Calculations on Si on the Bi site (SiBi) in BiSbTe3 (space group P2/m, No. 10) (alloy with ordered site occupancies) with r²SCAN+rVV10 yield a Q_Bader(Si), q = +1 of 0.73 e and a Q_Bader(Si), q = -1 of 0.45 e. With r²SCAN+rVV10, we obtain for interstitial Si (Si_{i}) in ordered Mg0.75Cd0.25Te (space group P-43m, No. 215) (alloy with ordered site occupancies) (remark: the guest may have taken a host atom's site) a Q_Bader(Si), q = +4 of 0.88 e. Calculations on interstitial Si (Si_{i}) in magnesium aluminate spinel with r2SCAN yield a Q_Bader(Si), q = +2 of 1.76 e, a Q_Bader(Si), q = 0 of 0.10 e, a Q_Bader(Si), q = -1 of -0.54 e and a Q_Bader(Si), q = -2 of -1.33 e. Calculations on a neutral Si atom on In's site in clean InAs(110) (1.57 nm² cell) with r²SCAN+rVV10 yield a Bader charge of the Si atom in the top atomic layer of 0.79 e, a Bader atomic charge of Si in layer 2 of 1.14 e, a third-layer Si Bader charge of 1.07 e, a silicon Bader charge, fourth atomic layer of 1.00 e and a net atomic charge of Si from Bader analysis, sixth layer of 0.97 e.